{"compound": "As4H4S6", "space_group": "P-1", "method": "r2SCAN+rVV10", "enthalpy of formation [eV per atom]": -0.2}
{"compound": "AcCuSb2", "space_group": "I4/mmm", "system": "(116) facet", "method": "PBEsol", "surface energy per unit area [J/m^2]": 0.9}
{"compound": "BiIO12Zn6", "space_group": "Pa-3", "method": "r2SCAN+rVV10", "enthalpy of formation [eV per atom]": -1.3}
{"compound": "Hf3MoN4", "space_group": "Pm-3m", "method": "r²SCAN", "enthalpy of formation [eV per atom]": -1.5}
{"compound": "Al18GeMgMo9Zn7", "space_group": "P1", "system": "(100) facet", "method": "the study of adsorption in HSE06+D4 (starting from r2SCAN's structures)", "adsorption energy ΔE_H calculated with HSE06+D4 [eV]": -0.87, "adsorption energy ΔE_N calculated with HSE06+D4 [eV]": -1.80, "ΔE_H* − ΔE_N* at the HSE06-D4 level [eV]": 0.93}
{"compound": "Mg3Mo7O24", "space_group": "P21", "method": "r2SCAN+U", "calculated band gap [eV]": 1.2}
{"compound": "I6In2Th", "space_group": "P21/c", "method": "r2SCAN+rVV10", "V/N [Å³/atom]": 43}
{"compound": "Co2MnV", "space_group": "Fm-3m", "method": "r²SCAN", "crystal density [g/cm3]": 7.83, "energy relative to competing phases [meV/atom]": -34, "E_coh [eV per atom]": 4.55, "density of states at the Fermi energy [per eV per atom]": 0.66}
{"compound": "AlBaKMoO6", "space_group": "F-43m", "system": "(210) facet", "method": "r²SCAN", "surface energy per unit area [J/m^2]": 1.0}
{"compound": "Ba3H2Si2O6", "space_group": "Pmn21", "method": "HSE06", "calculated minimum direct band gap [eV]": 6.58}
{"compound": "I2SnSr3", "space_group": "C2/m", "method": "r2SCAN+rVV10", "crystal density [g/cm3]": 4.37, "E_coh [eV per atom]": 3.37}
{"compound": "Bi2S3", "space_group": "C2/m", "method": "r2SCAN+rVV10", "net spin moment [μ_B/atom]": 0.0}